First-principles data

PBE run on monoclinic Cd3In2GeO8 (No. 8), -3% uniaxial deformation along [100] finished: calculated energy band gap = 0.40 eV
SevenNet-l3i5 (machine-learned potential) run on orthorhombic Hf3Mo2N5 (No. 71) finished: Hill shear modulus = 66.41 GPa, VRH Young's modulus = 182.6 GPa, Poisson's ratio from the Hill-averaged bulk and shear moduli = 0.375, longitudinal acoustic velocity (polycrystalline average) = 5.318 km s⁻¹, speed of sound (shear waves, polycrystal) = 2.377 km s⁻¹, Debye characteristic temperature from elastic data = 356.2 K
PBEsol run on tetragonal Ir2Cu (No. 140), +1% (001) biaxial strain finished: cell parameter a = 6.178 Å, c-axis lattice parameter = 4.273 Å, calculated density = 18.24 g/cc, mean nearest-neighbour (NN) spacing = 2.395 Å, d_min(Ir–first shell) = 2.524 Å, maximum first-shell Ir–neighbour separation r_max = 2.823 Å
PBE0 run on Al2PAs (R3m), +2.4% biaxial strain in the (0001) plane finished: calculated minimum direct energy gap = 3.205 eV
PBE+D3(BJ) run on monoclinic Hf2ZrSe5Te (No. 8), -1.5% (100) biaxial strain finished: average volume per atom = 24.7 Å³ per atom
rev-vdW-DF2 run on hexagonal WReS4 (No. 187) finished: average volume per atom = 17.8 Å³ per atom
PBEsol run on tetragonal TiMo3Co8 (No. 115) finished: cell parameter a = 4.623 Å, c-axis lattice parameter = 6.529 Å, calculated density = 9.604 g/cc, mean nearest-neighbour (NN) spacing = 2.427 Å, d_min(Co–first shell) = 2.303 Å, maximum first-shell Co–neighbour separation r_max = 2.321 Å
PET-OMAD-S (machine-learned potential) run on Ti3P2Te3 (P-62m) (remark: without LO-TO splitting) finished: ω_max(Γ) = 294 cm^-1
rev-vdW-DF2 run on monoclinic CrFeCl4 (No. 8), +2.4% biaxial strain in (001), no Poisson relaxation finished: net magnetic moment μ = 1.31 μ_B/atom
rev-vdW-DF2 run on ZrPdS4 (P2/m) finished: mean S-site bond distance (CN = 3) = 2.500 Å
PBEsol run on V (Im-3m) finished: bulk modulus B0 = 198 GPa; vs experimental value: bulk modulus = 161.9 GPa (bcc)
PBEsol run on monoclinic SnCdSi2O6 (No. 15) finished: calculated minimum direct energy gap = 3.152 eV
r2SCAN+rVV10 run on trigonal InBP2 (No. 164) finished: average DOS within approximately ±0.2 eV of the Fermi level = 0.323 states/eV per atom
GFN1-xTB (tight binding) run on MoW3S8 (Imm2), -1% biaxial strain in the (010) plane finished: average volume per atom = 16.9 Å³ per atom
PBEsol run on rhombohedral ordered Zr0.5Ti0.5N (No. 166) finished: average DOS within approximately ±0.2 eV of the Fermi level = 0.385 states/eV per atom, mean Fermi speed = 6.841 10⁵ m/s
PBE run on RbKBrI (P4/mmm), +3.6% biaxial strain in the (001) plane, other dimensions held (remark: without LO-TO splitting) finished: ω_max(Γ) = 92 cm^-1